Simulation summary

WSnS2Te2 [Cm], Sb substituting for Te (9-fold site), 1 in 12; r²SCAN+rVV10+SOC; D(E) averaged from about 0.4 eV below to about 0.4 eV above EF 0.344 states/eV per atom
rhombohedral Ca1 O8 P2 Sr2 [R-3m]; TASK; calculated band gap 7.96 eV
tetragonal Ag1 Hf1 Zn1 [P4/nmm]; r²SCAN; D(E) averaged from about 0.2 eV below to about 0.2 eV above EF 0.466 states/eV per atom
monoclinic F1 Mo1 O4 Sc1(001) surface [C2/m], 14.8 Å film; r²SCAN; ionization potential (IP) 9.29 eV
cubic Cd1 Mg3 Se4 [P-43m], neutral vacancy on the Se sublattice (VSe), 32-atom cell; r²SCAN; mean radial displacement of the defect's first coordination shell (positive outward) -0.270 Å; largest displacement magnitude among host-lattice atoms 0.926 Å
orthorhombic BaMgF4 (barium magnesium fluoride) [Cmc2_1], (010)-oriented surface, 14.6 Å film; HSE; ionization potential (IP) 9.42 eV
triclinic Ge1 Pt2 Si2 [P-1], neutral vacancy on the Pt sublattice (VPt) (9-fold site), 30-atom cell; r²SCAN; D(E) averaged from about 0.4 eV below to about 0.4 eV above EF 0.322 states/eV per atom
TiRh2 [Cmmm], (010) surface, 11.8 Å film; rev-vdW-DF2 (remark: doubtful: it includes the strain energy of another functional's geometry); specific surface energy 2.70 J/m^2
monoclinic Hf1 K1 La1 O6 Zr1 [Cm]; r²SCAN-L; directionally averaged hole effective mass (harmonic mean) 2.540 m_e
rhombohedral Bi4 Br1 I3 Pb8 [R-3m]; SOGGA11 (remark: doubtful: it includes the strain energy of another functional's geometry); heat of formation -0.09 eV atom⁻¹
tetragonal Al3 N8 Sc5 [P4mm], neutral interstitial O atom (O_i), 32-atom cell, from the pure elements; MS-B86bl (remark: doubtful: it includes the strain energy of another functional's geometry); ΔEf 0.25 eV
monoclinic Rh1 V4 [C2/m]; r²SCAN; heat of formation -0.25 eV atom⁻¹
tetragonal Co9 Nb1 Ta1 Ti1 [P4mm], neutral vacancy on the Ta sublattice (VTa), 48-atom cell, from the pure elements; GGA-PBEsol; ΔEf 4.64 eV
tetragonal Au1 Nb3(110) surface [P4/mmm], 11.9 Å film; optB88-vdW; D(E) averaged from about 0.2 eV below to about 0.2 eV above EF 0.944 states/eV per atom
tetragonal SrTa2O6 (strontium metatantalate) [P4/mmm], Nb-for-Ta substitution (NbTa), 1 in 8; GGA-PBEsol; energy of substitution 0.72 eV
tetragonal Pt1 Rh1 [I4_1/amd], neutral vacancy on the Pt sublattice (VPt), 32-atom cell, Pt-rich; GGA-PBEsol; ΔEf 1.70 eV